{"formula": "methylated amorphous SiO2 (a model of SiOCH), with 2.8 Si-CH3 and 1.4 OH per nm², carrying the product of O-H* + Ru(EtCp)2 → O-Ru(EtCp)* + EtCpH", "case": "H2 adsorbed, 1.45 nm² cell, gas at 10 Pa", "xc": "transition-state theory on optB88-vdW//r2SCAN+rVV10", "remark": "not checked against measurements; one patch of a glass that a learned potential made; the precursor's own reaction is doubtful; the slab may have a lower form", "log10(equilibrium coverage) of the molecularly adsorbed species at 250 °C, as a fraction of sites and with reactions neglected": -7.0}
{"formula": "slab model of the monoclinic HfO2 (-111) surface (P21/c, free-standing, 8 cation layers)", "case": "bare", "xc": "LDA on r2SCAN+rVV10 geometries", "remark": "not checked against measurements", "surface energy γ (mean of both faces) [J/m^2]": 1.4, "ΔE vs. bulk monoclinic (P21/c) [meV per cation]": 236.9, "absolute difference in E_vac between the top and bottom surfaces [eV]": 0.00}
{"formula": "polar orthorhombic (Pca21) HfO2 with Gd on 3.12% of the cation sites and Nb on 3.12% of the cation sites", "case": "stress-free, one quasi-random Hf30GdNbO64 cell, uniform polarization reversal with the polar and spacer layers swapping roles", "xc": "DFT-LDA", "remark": "not checked against measurements; another path to the same state is lower", "energy barrier for polarization reversal [meV per formula unit]": 128.5}
{"formula": "SiH3(NMe2) adsorbed on hydroxylated bixbyite In2O3(111), with 3.4 bridging OH per nm²", "case": "coverage 0.56 per nm², intact", "xc": "RPBE-D3//r2SCAN+rVV10", "remark": "not checked against measurements; a bond of the surface opens", "adsorption energy, negative when adsorption is favourable [eV]": -0.88}
{"formula": "Nb", "sg": "Im-3m, no. 229", "case": "substitutional copper", "xc": "optB86b-vdW on r2SCAN geometries", "remark": "not checked against measurements", "heat of solution of Cu from bulk copper [eV]": 0.38}
{"formula": "a free-standing (11-20) film of 10 cation layers cut from wurtzite (P63mc) AlN", "case": "with 1 HCl taken up on each face per 27 Å² cell", "xc": "r2SCAN+rVV10", "remark": "not checked against measurements", "surface energy γ (mean of both faces, relative to the crystal and free HCl at 0 K) [J/m^2]": 0.9, "total energy referenced to the bulk P63mc wurtzite crystal and isolated HCl molecules (T = 0 K) [meV per cation]": 157.9, "adsorption energy per HCl relative to the bare film (negative if favorable) [eV]": -2.992}
{"formula": "hafnon (HfSiO4)", "case": "hydrogen interstitial defect, charge +1", "xc": "DFT (r2SCAN)", "Q_Si (Bader, single atom at r = 2.5 Å from the defect centre) [e]": 3.18, "Q_Hf (Bader, single atom at r = 2.5 Å from the defect centre) [e]": 2.72, "average partial charge from Bader analysis of 2 oxygen atoms 2.9 Å away from the defect center [e]": -1.49, "average partial charge from Bader analysis of 2 hafnium atoms 2.9 Å away from the defect center [e]": 2.73, "Q_O (Bader, single atom at r = 3.3 Å from the defect centre) [e]": -1.48, "Q_Si (Bader, single atom at r = 3.3 Å from the defect centre) [e]": 3.19}
{"formula": "GaSb", "case": "arsenic dopant on a gallium site", "xc": "DD-RSH-CAM", "nearest-neighbor As-Sb distance (charge state +2) [Å]": 2.69, "arsenic displacement from the lattice site in the +2 charge state [Å]": 0.04, "nearest-neighbor As-Sb distance (charge state +1) [Å]": 2.70, "arsenic displacement from the lattice site in the +1 charge state [Å]": 0.04}
{"formula": "GaAs", "case": "niobium dopant on a gallium site", "xc": "hybrid DFT (HSE06)", "nearest-neighbor Nb-As distance (charge state +1) [Å]": 2.51, "niobium displacement from the lattice site in the +1 charge state [Å]": 0.12, "nearest-neighbor Nb-As distance (charge state 0) [Å]": 2.52, "niobium displacement from the lattice site in the 0 charge state [Å]": 0.08}
{"formula": "the aqueous reaction H2O + SiCl3(OH) → HCl + SiCl2(OH)2", "case": "undissociated molecules at 1 mol/L in pure water, no explicit solvent", "xc": "ωB97M-V/C-PCM//B3LYP-D4", "remark": "checked against only a few measurements", "free energy of reaction ΔGr (T = 25 °C) [kJ/mol]": -29.3}
{"formula": "amorphous In-Ga-Zn oxide (In:Ga:Zn = 2:3:1)", "case": "Ga atom (neighbours O at 1.82, 1.84 and 1.87 Å; nearest metal Zn at 3.10 Å; 1.91 Å from the defect) with the most spin in its sphere at an O vacancy (charge +1; the missing O was bonded to 2 In and 2 Ga; nearest metals Ga at 1.9 Å, In at 2.3 Å, Ga at 2.5 Å, In at 2.8 Å and In at 3.6 Å)", "xc": "DFT (r2SCAN)", "remark": "not checked against measurements; a learned potential made the glass; it may ionize in a larger cell; this method's Ga and In couplings were 30 to 70% too small in two measured radicals; the isotropic part lacks core polarization; this form is never the stable one in HSE06", "A_iso(⁶⁹Ga) [MHz]": 1752, "smallest-magnitude ⁶⁹Ga A-tensor principal value [MHz]": 1688, "principal value of A(⁶⁹Ga) with the second-largest magnitude [MHz]": 1689, "largest-magnitude principal value of the ⁶⁹Ga hyperfine tensor [MHz]": 1880}
{"formula": "gaseous Co(NH2NH)Cp", "xc": "ωB97M-V//ωB97X-D3(BJ)", "ground-state spin multiplicity (2S+1)": 2}
{"formula": "third TS of HF2⁻-induced Si–N bond scission in aqueous Si(NH2)2F-NHSiH3 (a molecular model of silicon nitride)", "case": "no further explicit waters, etchant at 1 mol/L, associative path; at this point: Si-N breaks", "xc": "ωB97M-V/SMD//B3LYP-D4", "WBI of the Si–N bond to the leaving group": 0.08, "partial charge on the central Si from IAO population analysis [e]": 1.92, "IAO partial charge of the leaving nitrogen atom [e]": -1.04}
{"formula": "V_O containing one H in a-Ga2O3", "case": "mean over sites", "xc": "HSE06 + transition-state theory with r2SCAN prefactors", "remark": "a learned potential made the glass; not checked against measurements", "log₁₀ Γ (Γ in s⁻¹), minimum-barrier hop from metal-bonded H to hydroxyl, charge +1, T = 100 °C": -4.4, "log₁₀ Γ (Γ in s⁻¹), minimum-barrier hop from metal-bonded H to hydroxyl, charge +1, T = 250 °C": 0.5, "log₁₀ Γ (Γ in s⁻¹), minimum-barrier hop from metal-bonded H to hydroxyl, charge +1, T = 400 °C": 3.3}
{"formula": "Ge(001)-(2×1) with all other surface sites capped by Cl", "case": "reaction SiH2Cl2(g) → SiH2Cl* + Cl* (dissociative adsorption) at the two atoms of one dimer (bare Ge and bare Ge), 2.56 nm² cell", "xc": "r2SCAN+rVV10", "change in activation energy on including ZPE, with the adsorbed state as the initial state [eV]": -0.02, "zero-point energy correction to the transition-state energy relative to the separated reactants [eV]": 0.00, "ZPE correction to the adsorption energy of the unreacted adsorbed state [eV]": 0.02, "ZPE contribution to the overall reaction energy, from the separated reactants to the product [eV]": 0.02}
{"formula": "amorphous In-Ga-Zn-O (In:Ga:Zn = 1:3:2)", "case": "O atom (bonded to 3 Ga; 2.98 Å from the defect) at an O vacancy holding one H (charge +1; as H on metal; the missing O was bonded to 2 Ga and 1 Zn; nearest metals Ga at 1.9 Å, Zn at 1.9 Å, Ga at 2.4 Å, Ga at 3.7 Å and Zn at 3.9 Å)", "xc": "LAK on r2SCAN geometries", "remark": "such values missed their lab check; a learned potential made the glass", "electric quadrupole coupling constant C_Q of the O-17 nucleus [MHz]": 5.72}